First-principles data

According to DFT (r2SCAN), AlWMo2 (P2/m, no. 10) ((100)-plane biaxial strain: +1.6%) has an electronic DOS in a window of about ±0.2 eV centered on the Fermi energy of 0.629 states/eV per atom, an average Fermi velocity of 4.387 10⁵ m/s, an E_strained − E_unstrained of 10.64 meV/atom and a ⟨σ_∥⟩ (tension positive) of 6.959 GPa. At the DFT (PBEsol) level, Ge7C (P3m1, no. 156) shows an electronic DOS in a window of about ±0.2 eV centered on the Fermi energy of 0.078 states/eV per atom. According to DFT (PBE), GaScNAs (P3m1) (on the lattice of GaAlNAs) has an electronic DOS in a window of about ±0.2 eV centered on the Fermi energy of 0.109 states/eV per atom. At the DFT (LDA) level, KCuVN2 (P-4m2, no. 115) shows an electronic DOS in a window of about ±0.2 eV centered on the Fermi energy of 0.468 states/eV per atom, a spin polarisation of the electronic states near the Fermi level of 2.77 % and a maximum local spin moment of 0.596 μ_B. At the DFT (r2SCAN) level, CrB-type NiB shows an electronic DOS in a window of about ±0.2 eV centered on the Fermi energy of 0.266 states/eV per atom and an average Fermi velocity of 5.119 10⁵ m/s. At the BLYP level, MgZrHg6 (P-6m2, no. 187) shows an electronic DOS in a window of about ±0.2 eV centered on the Fermi energy of 0.521 states/eV per atom. At the revPBE level, PtPdNi2Si4 (Pm, no. 6) shows an electronic DOS in a window of about ±0.2 eV centered on the Fermi energy of 0.275 states/eV per atom. According to r2SCAN+D3(BJ), SrBi3 (Pm-3m, no. 221) (using the CaBi3 cell parameters) (remark: doubtful) has an electronic DOS in a window of about ±0.2 eV centered on the Fermi energy of 0.470 states/eV per atom and an average Fermi velocity of 9.756 10⁵ m/s.